Calculated properties

Formula; Space group; Theory; Remark; Formation energy from the elements [eV atom⁻¹]
Ti3Ni2Ag3; P-62m; r²SCAN; -; -0.14
RbCaH2F; P4/mmm; LDA; -; -1.58
MgHf2Ti; P4/mmm; RPA@r2SCAN; -; 0.06
La2CoGa; R3m; AM05; doubtful: it includes the strain energy of another functional's geometry; -0.29
ScBiO4; P2/c; HSE06; -; -1.98
Nb3Pt2; I4/mmm; r²SCAN; -; -0.57
Sr2Y2O5; C2/m; HSE06; -; -3.26
Mg2ZrIn5; C222; vdW-DF2; -; 0.01
BiP3O4F4; P1; r2SCAN+D3(BJ); -; -2.01
Pt2AuCu; P4/mmm; OFR2; doubtful: it includes the strain energy of another functional's geometry; -0.03
ordered AlAs0.8Sb0.2; R3m; vdW-DF3-opt2; doubtful: it includes the strain energy of another functional's geometry; -0.43
Hf2CAl; R3m; GGA-PBEsol; -; -0.70
BaMgGa3; I-4m2; PET-OMAD-S (machine-learned potential); -; -0.40
ZrNi2Cu3; P6/mmm; GGA-PBEsol; -; -0.19
Cd5STe4; R3m; MS-B86bl; doubtful: it includes the strain energy of another functional's geometry; -0.45
NiCu2; C2/m; optB88-vdW; -; 0.03